Computed values

zinc-blende CdS in F-43m, +1.5% biaxial strain in the (111) plane by PBE → lowest Γ-point phonon frequency excluding acoustic modes (imaginary reported as negative) 207.4 cm⁻¹
rhombohedral Zn2STe in R3m, No. 160 by Stillinger-Weber (force field) → lowest Γ-point phonon frequency excluding acoustic modes (imaginary reported as negative) 84.85 cm⁻¹
trigonal LaLuO3 in P-3m1, No. 164 by PBEsol → lowest Γ-point phonon frequency excluding acoustic modes (imaginary reported as negative) 65.40 cm⁻¹, average electronic part of the relative permittivity 4.636, polarization-averaged long-wavelength refractive index 2.153, optical anisotropy Δn (ne − no) -0.005
rhombohedral AgCoO2 in R-3m, No. 166 by r2SCAN → lowest Γ-point phonon frequency excluding acoustic modes (imaginary reported as negative) 87.64 cm⁻¹
tetragonal CuSiP2 in I-42d, No. 122 by PET-OMat-S (machine-learned potential) → lowest Γ-point phonon frequency excluding acoustic modes (imaginary reported as negative) 95.30 cm⁻¹
tetragonal In2GaAs3 in I-4m2, No. 119 by MACE-MPA-0 (machine-learned potential) → lowest Γ-point phonon frequency excluding acoustic modes (imaginary reported as negative) 55.66 cm⁻¹
trigonal CdZn2Te3 in P3m1, No. 156, +2% uniaxial deformation along [1-100] by r2SCAN → lowest Γ-point phonon frequency excluding acoustic modes (imaginary reported as negative) 31.29 cm⁻¹
orthorhombic Ru2WVO8 in Cmmm, No. 65 by PBEsol → lowest Γ-point phonon frequency excluding acoustic modes (imaginary reported as negative) 127.9 cm⁻¹
BaB6 in Pm-3m, -1.2% biaxial strain in the (110) plane by PBE+D3(BJ) → lowest Γ-point phonon frequency excluding acoustic modes (imaginary reported as negative) 193.1 cm⁻¹
cubic PbZrO3 in Pm-3m, No. 221, same cell size and shape as PbTiO3 by MACE-MPA-0 (machine-learned potential) → lowest Γ-point phonon frequency excluding acoustic modes (imaginary reported as negative) -171.1 cm⁻¹
rhombohedral Al7P6As in R3m, No. 160 by LDA → lowest Γ-point phonon frequency excluding acoustic modes (imaginary reported as negative) 51.83 cm⁻¹
sinoite (Si2N2O), +3% biaxial (001) strain at constant perpendicular cell length by PBEsol → lowest Γ-point phonon frequency excluding acoustic modes (imaginary reported as negative) 184.9 cm⁻¹
LuScO2Cl2 in P4mm by SevenNet-l3i5+D3(BJ) (machine-learned potential) (remark: doubtful: it relaxed to a cell whose proportions differ from the given one's by over 8%) → lowest Γ-point phonon frequency excluding acoustic modes (imaginary reported as negative) 83.15 cm⁻¹
Ga2TeSe in R3m by LDA → lowest Γ-point phonon frequency excluding acoustic modes (imaginary reported as negative) 50.28 cm⁻¹
Si5C3 in P-43m by PBEsol+D3 → lowest Γ-point phonon frequency excluding acoustic modes (imaginary reported as negative) 238.8 cm⁻¹
rhombohedral AuCoSn2 in R3, No. 146 by PET-OMat-S (machine-learned potential) → lowest Γ-point phonon frequency excluding acoustic modes (imaginary reported as negative) 48.59 cm⁻¹